DFT results

## Gd6BiO12 in R-3
r2SCAN results
average phonon frequency ⟨ω⟩: 285 cm-1
T$_D$ derived from the average phonon frequency: 547 K
maximum phonon gap width Δω$_{max}$: 29 cm-1
phonon zero-point energy E$_{ZP}$: 53.1 meV/atom
c$_v$ at 298 K: 0.294 kJ/(kg K)

## Cu₂MnAlSe₄ in I4̄
r2SCAN results
mean phonon frequency ⟨ω⟩ for Cu atoms: 128 cm-1
mean phonon frequency ⟨ω⟩ for Mn atoms: 171 cm-1
mean phonon frequency ⟨ω⟩ for Al atoms: 296 cm-1
mean phonon frequency ⟨ω⟩ for Se atoms: 152 cm-1

## tetragonal HfPd$_5$Si in P4/mmm, no. 123
r2SCAN results
mean phonon frequency ⟨ω⟩ for Hf atoms: 114 cm-1
mean phonon frequency ⟨ω⟩ for Pd atoms: 153 cm-1
mean phonon frequency ⟨ω⟩ for Si atoms: 307 cm-1

## monoclinic K$_2$CoF$_4$ (potassium tetrafluorocobaltate(II)) in C2/m, no. 12
r2SCAN+U results
average phonon frequency ⟨ω⟩: 207 cm-1
T$_D$ derived from the average phonon frequency: 396 K
maximum phonon gap width Δω$_{max}$: 0 cm-1
phonon zero-point energy E$_{ZP}$: 38.4 meV/atom
c$_v$ at 298 K: 0.742 kJ/(kg K)

## Ni5(SeO3)4Br2 in P-1
r2SCAN+U results
mean phonon frequency ⟨ω⟩ for Ni atoms: 201 cm-1
mean phonon frequency ⟨ω⟩ for Se atoms: 263 cm-1
mean phonon frequency ⟨ω⟩ for Br atoms: 93 cm-1
mean phonon frequency ⟨ω⟩ for O atoms: 461 cm-1

## tetragonal Ca$_4$SiP$_4$ in P4$_2$/nmc, no. 137
r2SCAN results
mean phonon frequency ⟨ω⟩ for Ca atoms: 170 cm-1
mean phonon frequency ⟨ω⟩ for Si atoms: 347 cm-1
mean phonon frequency ⟨ω⟩ for P atoms: 236 cm-1

## KScO2 in R-3m
r2SCAN results
mean phonon frequency ⟨ω⟩ for K atoms: 163 cm-1
mean phonon frequency ⟨ω⟩ for Sc atoms: 277 cm-1
mean phonon frequency ⟨ω⟩ for O atoms: 390 cm-1

## tetragonal Ra$_2$PbO$_4$ in I4/mmm, no. 139
r2SCAN results
mean phonon frequency ⟨ω⟩ for Ra atoms: 75 cm-1
mean phonon frequency ⟨ω⟩ for Pb atoms: 145 cm-1
mean phonon frequency ⟨ω⟩ for O atoms: 300 cm-1

## cubic NaLi$_2$Sb in Fm$\bar{3}$m, no. 225
r2SCAN results
mean phonon frequency ⟨ω⟩ for Na atoms: 144 cm-1
mean phonon frequency ⟨ω⟩ for Li atoms: 284 cm-1
mean phonon frequency ⟨ω⟩ for Sb atoms: 93 cm-1

## monoclinic CrZrO$_4$ in P2/c, no. 13
r2SCAN+U results
mean phonon frequency ⟨ω⟩ for Cr atoms: 328 cm-1
mean phonon frequency ⟨ω⟩ for Zr atoms: 208 cm-1
mean phonon frequency ⟨ω⟩ for O atoms: 462 cm-1

## monoclinic Y(SeO$_4$)F in C2/m, no. 12
r2SCAN results
mean phonon frequency ⟨ω⟩ for Y atoms: 188 cm-1
mean phonon frequency ⟨ω⟩ for Se atoms: 351 cm-1
mean phonon frequency ⟨ω⟩ for O atoms: 448 cm-1
mean phonon frequency ⟨ω⟩ for F atoms: 283 cm-1

## trigonal Ca$_2$SnBr$_6$ in P$\bar{3}$1m, no. 162
r2SCAN+rVV10 results
mean phonon frequency ⟨ω⟩ for Ca atoms: 175 cm-1
mean phonon frequency ⟨ω⟩ for Sn atoms: 85 cm-1
mean phonon frequency ⟨ω⟩ for Br atoms: 93 cm-1

## rock-salt ScN in Fm-3m
r2SCAN results
mean phonon frequency ⟨ω⟩ for Sc atoms: 284 cm-1
mean phonon frequency ⟨ω⟩ for N atoms: 478 cm-1

## sodalite-type Li$_4$Ga$_3$Si$_3$O$_{12}$Cl
r2SCAN results
mean phonon frequency ⟨ω⟩ for Li atoms: 350 cm-1
mean phonon frequency ⟨ω⟩ for Ga atoms: 255 cm-1
mean phonon frequency ⟨ω⟩ for Si atoms: 594 cm-1
mean phonon frequency ⟨ω⟩ for O atoms: 516 cm-1
mean phonon frequency ⟨ω⟩ for Cl atoms: 116 cm-1

## Y2O2Te in Fddd
r2SCAN results
mean phonon frequency ⟨ω⟩ for Y atoms: 168 cm-1
mean phonon frequency ⟨ω⟩ for O atoms: 388 cm-1
mean phonon frequency ⟨ω⟩ for Te atoms: 102 cm-1

## monoclinic SbB$_3$O$_6$ in C2, no. 5
r2SCAN results
mean phonon frequency ⟨ω⟩ for Sb atoms: 156 cm-1
mean phonon frequency ⟨ω⟩ for B atoms: 886 cm-1
mean phonon frequency ⟨ω⟩ for O atoms: 551 cm-1